Simulation summary

Crystal & Case & Functional & Remark & Result \\
\hline
gaseous SnOI & name: iodooxotin & r²SCAN-D4//ωB97X-D3(BJ) & not checked against measurements; probably a little low, as the bonds to iodine come out too short & vertical electron affinity 2.77 eV; vertical photodetachment energy of the anion 3.33 eV \\
gaseous AlI & name: aluminium monoiodide & CCSD(T)//ωB97X-D3(BJ) & not checked against measurements & vertical electron affinity 0.32 eV; adiabatic electron affinity (EA_a) 0.49 eV; vertical photodetachment energy of the anion 0.53 eV \\
gaseous TiClBr2 & name: dibromochlorotitanium & CCSD(T)//ωB97X-D3(BJ) & not checked against measurements & vertical electron affinity 1.76 eV; adiabatic electron affinity (EA_a) 2.13 eV; vertical photodetachment energy of the anion 2.60 eV \\
gaseous TiI & name: titanium monoiodide & ωB97M-V//ωB97X-D3(BJ) & not checked against measurements; probably a little low, as the bonds to iodine come out too short & vertical electron affinity 1.20 eV; vertical photodetachment energy of the anion 1.35 eV \\
gaseous ICN & name: cyanogen iodide & r²SCAN-D4//ωB97X-D3(BJ) & not checked against measurements & vertical electron affinity 0.26 eV; adiabatic electron affinity (EA_a) 1.73 eV; vertical photodetachment energy of the anion 3.39 eV \\
gaseous TaOI2 & name: diiodooxotantalum & B2GP-PLYP-D3(BJ)//ωB97X-D3(BJ) & not checked against measurements; probably a little low, as the bonds to iodine come out too short & vertical electron affinity 1.79 eV \\
gaseous Mn(MeCp) & name: (methylcyclopentadienyl)manganese & CCSD(T)//ωB97X-D3(BJ) & not checked against measurements & vertical electron affinity 0.53 eV; adiabatic electron affinity (EA_a) 0.62 eV; vertical photodetachment energy of the anion 1.31 eV \\
gaseous MoCl(NH2) & name: amidochloromolybdenum & B2GP-PLYP-D3(BJ)//ωB97X-D3(BJ) & not checked against measurements; spin-contaminated & vertical electron affinity 0.74 eV \\